Simulation summary

| compound | case | functional | remark | result |
|---|---|---|---|---|
| H₂S adsorbed on the hydroxylated (1-102) surface of α-Al₂O₃ carrying 4.1 terminal and 4.1 bridging OH per nm² | non-dissociative adsorption, θ = 0.82 nm⁻² | r2SCAN+rVV10 | at best metastable, as a reacted form is lower in r2SCAN+rVV10 | adsorbate charge state from Bader charge analysis (net charge, electron gain negative) -0.05 e; vacuum energy level shift on adsorption -0.08 eV |
| CF₃CH₂⁺ (isomerized) + CF₃ + 2e⁻ channel in electron-impact ionization of gas-phase CF₃CH₂CF₃ | parent molecule: 1,1,1,3,3,3-hexafluoropropane | ωB97M-V//ωB97X-D3(BJ) | - | reaction threshold energy from thermochemistry at 0 K 13.11 eV |